| Formula | Space group | Case | Functional | Remark | Result |
|---|---|---|---|---|---|
| TiNbRu₃Ga | Amm2 | +3% [001] uniaxial strain | HSEsol | - | density of states within about 0.2 eV of the Fermi level 0.109 states/eV per atom; energy relative to the unstrained cell 12.90 meV/atom; uniaxial stress, positive in tension 9.629 GPa |
| Heusler LuPd₂Sn | - | sheared by +2.25% between the [001] and [110] axes | r2SCAN | - | density of states within about 0.2 eV of the Fermi level 0.407 states/eV per atom; mean Fermi velocity 6.098 10⁵ m/s; Drude plasma energy (mean over directions) 4.938 eV; resistivity times mean free path, ρλ (mean over directions) 13.61 10⁻¹⁶ Ω m²; energy relative to the unstrained cell 1.131 meV/atom; shear stress 0.909 GPa |
| W₂Cu | P3̄m1 | - | BEEF-vdW | - | density of states within about 0.2 eV of the Fermi level 0.702 states/eV per atom; mean Fermi velocity 4.166 10⁵ m/s; Drude plasma energy (mean over directions) 5.216 eV; Drude plasma energy (in the basal plane) 4.784 eV; Drude plasma energy (along c) 5.987 eV; resistivity times mean free path, ρλ (mean over directions) 9.488 10⁻¹⁶ Ω m² |
| RhSn₂ | I4/mcm | biaxially strained by +2% in the (001) plane, cell otherwise fixed | AM05 | - | density of states within about 0.2 eV of the Fermi level 0.405 states/eV per atom; energy relative to the unstrained cell 13.33 meV/atom; mean in-plane stress, positive in tension 5.439 GPa |
| HfSnSe₂Te₂ | P3̄m1 | -1.2% [0001] uniaxial strain | HSE12s | - | density of states within about 0.2 eV of the Fermi level 0.117 states/eV per atom |
| WPd₃ | P6₃/mmc | - | HSEsol | - | density of states within about 0.2 eV of the Fermi level 0.543 states/eV per atom; shear modulus (Hill average) 99.78 GPa; Young's modulus (Hill average) 266.1 GPa; elastic constant C11 419.0 GPa; elastic constant C12 223.4 GPa; elastic constant C13 161.1 GPa |
| InNiSb | F4̄3m | - | LDA (VWN) | - | density of states within about 0.2 eV of the Fermi level 0.380 states/eV per atom; mean Fermi velocity 7.508 10⁵ m/s |
| TiMo₄AlC₂ | P6̄m2 | - | TM | - | density of states within about 0.2 eV of the Fermi level 0.616 states/eV per atom |
| Ta₂HfMoP₄ | Pmm2 | - | r2SCAN | - | density of states within about 0.2 eV of the Fermi level 0.207 states/eV per atom |
| Zr₃CuAl₃Sn₂ | P6̄2m | - | OFR2 | doubtful: the average over energy may be far from the value at the Fermi level itself, and can even change the other way | density of states within about 0.2 eV of the Fermi level 0.239 states/eV per atom |
| GaAlNAs | Pmn21 | on the lattice of GaAlNP | PBEsol | - | density of states within about 0.2 eV of the Fermi level 0.090 states/eV per atom |
| Fe₂PtPd | P4/mmm | +2.4% (001) biaxial strain | LDA | - | density of states within about 0.2 eV of the Fermi level 0.754 states/eV per atom; mean Fermi velocity 3.971 10⁵ m/s; spin polarisation near the Fermi level -40.00 %; largest spin moment on one atom 2.755 μB; energy relative to the unstrained cell 12.70 meV/atom; mean in-plane stress, positive in tension 6.523 GPa |